Computed values

When an O atom (bonded to 2 In and 2 Zn at 1.97 to 2.19 Å) in amorphous form of InGaZnO4 (defect-free, quenched sample 1) is calculated with r2SCAN (remark: such values missed their lab check; a learned potential made the glass), the quadrupole coupling C_Q of ¹⁷O is -2.95 MHz and the field-gradient asymmetry η is 0.10.